Simulation summary

When C10H9Cl2HgN3 (P-1) is calculated with r²SCAN+rVV10, the mass density is 2.63 g/cm3.
When the Sc-Fe-Au compound Sc8Fe2Au (No. 12) is calculated with r²SCAN (remark: elastically unstable), the mass density is 4.80 g/cm3.
We ran r²SCAN on the Ba-Mg-Ga compound Ba4Mg3Ga2 (No. 12) and found that its mass density is 3.86 g/cm3.
When Ga5Ge (gallium germanide) (No. 65) is calculated with r²SCAN, the mass density is 6.44 g/cm3.
When the Ba-Sr-Mg compound Ba2Sr6Mg (No. 71) is calculated with r²SCAN, the mass density is 2.71 g/cm3.
When BaZnTi2O6 (C2/c) is calculated with r²SCAN, the mass density is 4.25 g/cm3.
We ran r²SCAN+U on Cs2NpO2Br4 (No. 12) and found that its mass density is 4.70 g/cm3.
We ran r²SCAN+U on Ba3Fe3O8 (barium iron oxide) (No. 38) and found that its mass density is 5.87 g/cm3.
We ran r²SCAN+U on KCrF6 (R-3) and found that its mass density is 3.10 g/cm3.
When KCu2Mg2V3O12 (No. 15) is calculated with r²SCAN, the mass density is 3.80 g/cm3.
We ran r²SCAN+rVV10 on C10H19N2O4P (No. 4) and found that its mass density is 1.38 g/cm3.
When cubic K2Ca2(SO4)3 is calculated with r²SCAN, the mass density is 2.58 g/cm3. In experiments on K2Ca2(SO4)3 (P213), the density is 2.615 g/cm³ (calcium langbeinite, cubic, high-temperature phase, above 184 C, X-ray).
When the Sr-Mg-In compound SrMg2In3 (No. 194) is calculated with r²SCAN, the mass density is 4.97 g/cm3.
We ran r²SCAN on Cu3GaF8 (copper gallium fluoride) (No. 5) (remark: elastically unstable) and found that its mass density is 4.43 g/cm3.
When Ti2NbPtN (titanium niobium platinum nitride) (No. 123) is calculated with r²SCAN, the mass density is 9.39 g/cm3.
We ran r²SCAN on Ca7In3O2 (calcium indium oxide) (No. 65) and found that its mass density is 3.86 g/cm3.
When CeAu2Si2 (cerium gold silicide) (No. 139) is calculated with r²SCAN, the mass density is 10.2 g/cm3.
When Mg2Zn3Al (Fmmm) is calculated with r²SCAN, the mass density is 4.42 g/cm3.
We ran r²SCAN+U on Cu4CoBr6F (No. 8) and found that its mass density is 4.65 g/cm3.
When Mg4PdPt2Au (R-3m) is calculated with r²SCAN, the mass density is 10.2 g/cm3.
We ran r²SCAN on Ag2AlSnS4 (I-4) (remark: elastically unstable) and found that its mass density is 4.27 g/cm3.
When SrPdP2 (strontium palladium phosphide) (No. 63) is calculated with r²SCAN, the mass density is 5.40 g/cm3.
We ran r²SCAN on Ba4Ga2O7 (barium gallium oxide) (No. 14) and found that its mass density is 5.85 g/cm3.
When the Ca-Mg-Cu compound Ca2Mg2Cu (No. 72) is calculated with r²SCAN (remark: elastically unstable), the mass density is 2.39 g/cm3.
We ran r²SCAN on BaZnSiO4 (P63) and found that its mass density is 4.70 g/cm3.
When CeBeH5 (cerium beryllium hydride) (No. 44) is calculated with r²SCAN, the mass density is 4.47 g/cm3.
We ran r²SCAN on PuNiC2 (plutonium nickel carbide) (No. 38) and found that its mass density is 10.7 g/cm3.
When NpIr2Si2 (P4/nmm) is calculated with r²SCAN, the mass density is 13.3 g/cm3.
We ran r²SCAN+rVV10 on Sr2InAs2 (Cmc21) and found that its mass density is 4.81 g/cm3.
We ran r²SCAN on the Sr-Zn-Ga-Sn compound Sr2Zn4GaSn3 (No. 115) and found that its mass density is 6.18 g/cm3.
When the U-Fe-Ga compound UFeGa (No. 189) is calculated with r²SCAN, the mass density is 11.7 g/cm3.
We ran r²SCAN on the Mg-In-Sn compound MgIn5Sn4 (No. 123) (remark: elastically unstable) and found that its mass density is 6.79 g/cm3.